First-principles data

We ran MACE-MPA-0 (machine-learned potential) on copper cadmium tin oxide (Cu2CdSnO4) (space group #164) and found that its compression modulus is 99 GPa.

We ran PET-MAD-S 1.6 (machine-learned potential) on ordered Ba0.5Sr0.5HfO3 (space group #123) and found that its VRH shear modulus G is 104.8 GPa, its E_Hill is 259.2 GPa, its Poisson's ratio (Voigt–Reuss–Hill average) is 0.237, its vL (polycrystal) is 6.200 km s⁻¹, its polycrystalline transverse sound velocity is 3.642 km s⁻¹ and its Debye temperature (elastic) is 495.8 K.

When mercury ruthenium arsenide (HgRuAs2) (space group #160) is calculated with PBEsol, the theoretical band gap is 0.00 eV.

We ran RPBE on TaNbNi2Al4 (space group Cm) (at 5 GPa) and found that its mean atomic volume is 14.6 Å^3/atom.

When the Nb-Rh-Co-Ag compound NbRhCoAg (space group #47) is calculated with revTPSS, the near-Fermi-level density of states (DOS, window half-width ≈ 0.2 eV) is 0.242 states/eV per atom and the average band velocity magnitude at EF is 3.816 10⁵ m/s.

When platinum silicide (PtSi) (space group #221) (P = 1.5 GPa) is calculated with MACE-MPA-0 (machine-learned potential) (remark: without LO-TO splitting), the ω_max(Γ) is 45 cm⁻¹.

When RbKFBr (space group #47) (P = 1 GPa) is calculated with HSE06@PBE, the theoretical band gap is 5.89 eV.

We ran HSE06 on ordered Na0.5Li0.5Te (space group #194) (P = 1.5 GPa) and found that its theoretical lowest direct band-gap energy E_dir is 0.524 eV.

We ran GFN1-xTB (tight binding) on Ga2AlAs3 (space group Imm2) (+3% biaxial strain in the (001) plane) and found that its mean atomic volume is 23.8 Å^3/atom.

We ran PBE+D3(BJ) on ordered W0.25Mo0.75S0.75Se1.25 (space group #156) (remark: doubtful: the gap is so narrow that the bands may be inverted) and found that its hole effective mass (harmonic mean over directions) is 1.143 mₑ.

When the Pt-Hg-Sn compound Pt2Hg3Sn (space group #160) is calculated with optB88-vdW, the mean atomic volume is 23.5 Å^3/atom.

We ran r2SCAN on MoAs2 (space group C2/m) and found that its minimum first-shell distance around As is 2.439 Å and its distance from arsenic to the furthest atom in its first coordination sphere is 2.948 Å.

We ran HSEsol on MgZn2S3 (space group Cc) (remark: doubtful: it includes the strain energy of another functional's geometry) and found that its ΔE relative to the Imm2 configuration is -0.299 meV/atom.

We ran PBE on Y2Si3P4O3 (space group #113) and found that its crystallographic density Dx is 3.256 g/cm^3, its nearest-neighbor distance averaged over all atoms is 2.016 Å, its cell length a is 9.130 Å, its c-axis length is 5.310 Å and its average P-site bond length (2 nearest neighbors) is 2.216 Å.

When BAlNP (space group #160) (+2% equibiaxial strain in (0001)) is calculated with LDA, the average ε∞ is 7.226.

When yttrium titanium germanide (YTiGe) (space group #129) ((001) in-plane biaxial strain of +2.4%, no out-of-plane cell relaxation) is calculated with PBEsol, the nearest-neighbor distance averaged over all atoms is 2.835 Å, the minimum first-shell distance around Ge is 2.751 Å and the distance from germanium to the furthest atom in its first coordination sphere is 3.162 Å.